Calculated properties

HSE06 gives orthorhombic CdLi2GeO4 (space group Pmn2_1, no. 31) a lattice thermal conductivity κ_a at 300 K (Boltzmann transport, HSE06 hybrid functional) of 8.91 W/m·K, a κ_lat along the b axis at 300 K from the phonon Boltzmann equation in HSE06 of 3.89 W/m·K, a c-axis κ_l at T = 300 K obtained by solving the BTE at the HSE06 level of 5.98 W/m·K, a Λ_50 at 300 K (phonon BTE, HSE06) of 56.4 nm, a directionally averaged lattice thermal conductivity κ_L of the isotopically pure crystal at 300 K from the HSE06 phonon BTE of 6.41 W/m·K and a four-phonon scattering rate normalized to the total rate for heat-carrying phonons at 300 K (BTE at the HSE06 level) of 5.8 %.

r²SCAN predicts that orthorhombic strontium lutetium oxide (space group Pnma, no. 62) has a volume of 13.9 Å^3/atom.

r²SCAN predicts that monoclinic RuTiCa2O6 (space group P2_1/c, no. 14) has a B_0 of 193 GPa.

Boltzmann equation in the hybrid HSE06 predicts that orthorhombic ZnMgS2 (space group Pna2_1, no. 33) (temperature: 300) has a direction-averaged lattice thermal conductivity κ_lat at 300 K from the HSE06 phonon BTE of 12.61 W/m·K, a HSE06 Boltzmann-transport lattice thermal conductivity κ_l along the poorest-conducting direction at 300 K of 11.76 W/m·K, a ratio of maximum to minimum directional lattice thermal conductivity at 300 K from the Boltzmann transport equation with HSE06 of 1.16, a mean frequency-normalised phonon linewidth at 300 K from HSE06 Boltzmann transport of 1.00 % and a relative coherence contribution to the lattice thermal conductivity at 300 K (BTE, HSE06) of 1.00 %.

r2SCAN+rVV10 gives the (011) surface of BaSrMgAs2 (space group Cmc21) a surface energy σ of 0.82 J/m^2.

r²SCAN gives trigonal hafnium disulphide (space group P-3m1, no. 164) a volume of 23.6 Å^3/atom.

PBEsol gives orthorhombic distrontium germanide (carriers: electrons, per-atom: 0.1) a T_c at 0.1 e/atom electron doping of 0.3 K, a superconducting critical temperature T_c at an electron doping of 0.1 per atom (anisotropic theory) of 0.3 K, an e-ph coupling parameter at an excess electron concentration of 0.1 per atom of 0.39 and an Allen-Dynes logarithmic average frequency ω_ln for n-type doping of 0.1 carriers per atom of 7.8 meV.

r2SCAN+U predicts that double perovskite ZrMgLa2O6 has a heat of formation of -3.69 eV per atom.

r²SCAN gives monoclinic Hf2Te (space group C2/m, no. 12) a volume of 24.1 Å^3/atom.

HSEsol gives MgGa2Te4 (space group I-4) a heat of formation of -0.58 eV per atom.

an optimally tuned hybrid (PBE-based) predicts that tetradymite (Bi2Te2S) (space group R-3m, no. 166) has a short-range HFX fraction α_SR (tuned) of 21.9 % and a spread Ω of the Wannier function used in the optimal tuning of 4.75 Å².

r²SCAN gives cubic In2Sc6O (space group Fm-3m, no. 225) a magnetic moment of 0.42 μ_B/atom.

r²SCAN gives tetragonal RhCr8 (space group I4/mmm, no. 139) a site magnetic moment (max.) of 2.61 μB, a saturation magnetisation μ_0M_s of 0.00 T, an unsigned degree of spin polarisation at E_F of 0.00 % and an energy of the lowest non-ferromagnetic order relative to the ferromagnetic state of -301 meV per magnetic atom.

PBEsol gives cubic Co7Fe9 (space group Pm-3m, no. 221) an average phonon-limited current spin polarization of 93 %, a max. current spin polarization P_max over all directions (e–ph scattering only) of 93 %, a magnitude of the mean phonon-limited current spin polarization of 93 % and a minimum eigenvalue of the electron-phonon resistivity tensor ρ_e-ph at 300 K of 2.39 uOhm cm.

r2SCAN+rVV10 gives cubic NaCs2SbCl6 a volume of 30.4 Å^3/atom.

Eliashberg theory (on r2SCAN's linear response, with PBEsol's spin-orbit correction) predicts that orthorhombic SnNi5As2 (space group Immm, no. 71) has a λ⟨ω²⟩ (r2SCAN, with any SOC correction) of 129 meV² and a logarithmic average phonon frequency ω_log in r2SCAN, including any spin-orbit correction of 14.5 meV.

r²SCAN gives tetragonal In2Zn5S8 (space group I-4m2, no. 119) a magnetic moment of 0.00 μ_B/atom.

G0W0@r2SCAN gives tetragonal Cu4MoSi3 (space group P4/mmm, no. 123) an excited-electron lifetime at 2 eV from one-shot GW of 7.8 fs, a G0W0 electron inelastic mean free path at 2 eV of 4.6 nm, a G0W0 electron inelastic mean free path at 5 eV of 1.9 nm, a G0W0 quasiparticle lifetime of holes 2 eV below the Fermi level of 8.1 fs and a hot-hole inelastic mean free path λ_h at 2 eV from one-shot GW of 3.6 nm.

r²SCAN gives trigonal ReCrSrO6(11-21) (space group P312, no. 149) a surface energy σ of 0.88 J/m^2.

r2SCAN+rVV10 gives monoclinic TaLiSe3 (space group C2, no. 5) a volumetric mass density of 6.23 g/cc, an E_compound − E_competing phases of 18 meV atom⁻¹ and a cohesive energy of 4.62 eV per atom.

HSE06 predicts that cubic MgSrBaTeO6 (space group F-43m, no. 216) has a theoretical min. direct gap of 4.34 eV, a volumetric mass density of 6.08 g/cc and an E_compound − E_competing phases of 10 meV atom⁻¹.

r²SCAN predicts that tetragonal NdRbTe4 (space group P4/nbm, no. 125) has a heat of formation of -1.15 eV per atom.

HSE06 gives trigonal HfZnN2 (space group P3m1, no. 156) a κ_L along the highest-κ_L direction (BTE, HSE06, 300 K) of 10.59 W/m·K.

r²SCAN predicts that Sc10Ge3Te3 (space group P-62m) has a B_0 of 82 GPa.